Calculations on Ti (space group P6/mmm) (+2% biaxial strain in the (10-10) plane) with r2SCAN yield a lowest optical phonon frequency at Γ (imaginary shown as negative) of 139.7 cm⁻¹.
With r2SCAN, we obtain for InAlSb2 (space group P-4m2) a lowest optical phonon frequency at Γ (imaginary shown as negative) of 53.78 cm⁻¹.
Calculations on SnC2O6 (space group C222) with MACE-MPA-0 (machine-learned potential) (remark: doubtful: it relaxed to a cell whose proportions differ from the given one's by over 8%) yield a lowest optical phonon frequency at Γ (imaginary shown as negative) of -137.4 cm⁻¹.
With PET-OMAD-S (machine-learned potential), we obtain for AlZnAg4La2 (space group R-3m) a lowest optical phonon frequency at Γ (imaginary shown as negative) of -25.69 cm⁻¹.